K2LiRhH6 (P-3m1) by DFT (r2SCAN) → ⟨V_Bader⟩(K) 22.8 Å³, ⟨V_Bader⟩(Li) 3.5 Å³, ⟨V_Bader⟩(Rh) 17.9 Å³, ⟨V_Bader⟩(H) 11.9 Å³
K3Np2VSe6 (C2/m) by r2SCAN+rVV10 → ⟨V_Bader⟩(K) 21.2 Å³, ⟨V_Bader⟩(Np) 21.3 Å³, ⟨V_Bader⟩(V) 13.1 Å³, ⟨V_Bader⟩(Se) 35.9 Å³